{"compound": "trigonal Nb3TeS5", "space_group": "P31m, trigonal", "method": "GFN1-xTB (tight binding)", "remark": "doubtful: it relaxed to a cell whose proportions differ from the given one's by over 8%", "volume per atom [Å³ per atom]": 17}
{"compound": "orthorhombic PbSn2MgTe4", "space_group": "Pmm2, orthorhombic", "method": "DFT (PBEsol)", "volume per atom [Å³ per atom]": 31}